Q: What does LAK on r²SCAN geometries give for an O atom (bonded to 2 In, 1 Ga and 1 Zn; 2.46 Å from the defect) at an O vacancy holding two H (charge 0; as two H on metals; the missing O was bonded to 4 In; nearest metals In at 2.1 Å, In at 2.3 Å, In at 2.3 Å, In at 2.5 Å and Zn at 3.5 Å) in low-density amorphous InGaZnO4 (5.53 g/cm³) (remark: such values missed their lab check; a learned potential made the glass; the structure isn't a minimum in HSE06)?
A: The electric quadrupole coupling constant C_Q of the O-17 nucleus is 2.41 MHz.